CoRuAg₃Cu₃ (space group P2/m, No. 10) | vdW-DF2 | magnetization M 0.24 μB/atom
UCoGe (space group Pnma, No. 62) | r2SCAN (remark: doubtful) | DOS near E_F (about ±0.4 eV) 1.072 states/eV per atom | spin polarization near the Fermi level 48.91 % | largest single-site spin moment (m_max) 2.012 μB
NbS (space group P-3m1, No. 164), Pd-on-Nb substitution (PdNb), 1 out of 18 | MACE-MPA-0 (machine-learned potential) | energy of substitution 1.15 eV
NbSiSb (space group P4/nmm, No. 129) | TASK | DOS near E_F (about ±0.2 eV) 0.137 states/eV per atom
SrPtCuAl₅ (space group Imm2, No. 44) | PBEsol | theoretical bandgap 0.00 eV
HfTiSe₄ (space group C2/m, No. 12), sheet, 1 monolayer | optPBE-vdW | cleavage energy 0.34 J m-2
Hf₃TiSe₈ (space group P2/m, No. 10) | r²SCAN+D3(BJ)-ATM (remark: doubtful: it includes the strain energy of another functional's geometry) | formation energy per atom -1.48 eV per atom
Hf₂Co₄Ga₃ (001) (space group C2/m, No. 12), 7.8 Å thick film | HSE06 (remark: doubtful) | E_vac − E_F 4.75 eV